Calculated properties

Lu5Y3O12 (I212121) by DFT-r2SCAN -> me* 0.50 mₑ
NaBa2YTe4 (P2/m) by r2SCAN+rVV10 -> me* 0.41 mₑ
CaCrO3 (P-1) by r2SCAN+U -> me* 5.60 mₑ
triclinic (N₂H₆)(C₂O₂N₈) (P1̄) by r2SCAN+rVV10 -> me* 3.80 mₑ
rhombohedral Cl8 Cs1 K1 V2 (R3̄) by r2SCAN+U+rVV10 -> me* 18.00 mₑ
tetragonal ordered Zr₀.₇₅Ti₀.₂₅O₂ (I4̄2m) by DFT-r2SCAN -> me* 3.20 mₑ
trigonal Be2 Ce1 H8 Li1 (P3̄) by DFT-r2SCAN -> me* 46.00 mₑ
monoclinic P2 Rb1 S7 V1 (C2) by r2SCAN+rVV10 -> me* 11.00 mₑ
rhombohedral Ag1 As1 Ni2 O6 (R3) by r2SCAN+U -> me* 8.80 mₑ
trigonal Ni1 O9 Os2 Sr3 (P3̄m1) by r2SCAN+U -> me* 10.00 mₑ
LiAgPu2Se4 (P2/m) by DFT-r2SCAN -> me* 11.00 mₑ
BaLa2S4 (I-42d) by r2SCAN+rVV10 -> me* 0.75 mₑ
orthorhombic As4 Ba3 Na4 (Immm) by r2SCAN+rVV10 -> me* 0.47 mₑ
MgSiO₃ perovskite by DFT-r2SCAN -> me* 0.46 mₑ
orthorhombic Ba1 Cd1 Rb2 Sb2 (Pmc2₁) by r2SCAN+rVV10 -> me* 0.16 mₑ
LiIn(SeO4)2 (C2/m) by DFT-r2SCAN -> me* 0.52 mₑ
monoclinic C₁₀H₁₀N₄O₂ (C2/c) by r2SCAN+rVV10 -> me* 7.70 mₑ
monoclinic Ca1 O4 Rb2 Zn2 (C2/m) by DFT-r2SCAN -> me* 0.37 mₑ
cubic B1 Li1 Si1 (F4̄3m) by DFT-r2SCAN -> me* 0.28 mₑ
rhombohedral In4 Mg1 Mn1 S8 (R3m) by DFT-r2SCAN -> me* 0.17 mₑ
triclinic Co1 Cu1 O7 P2 (P1) by r2SCAN+U -> me* 11.00 mₑ
MnS6F2 (C2/m) by r2SCAN+rVV10 -> me* 1.00 mₑ
In3OCl7 (P3m1) by r2SCAN+rVV10 -> me* 0.40 mₑ
monoclinic ordered Cs₀.₅Rb₀.₅O₂ (C2/m) by DFT-r2SCAN -> me* 2.10 mₑ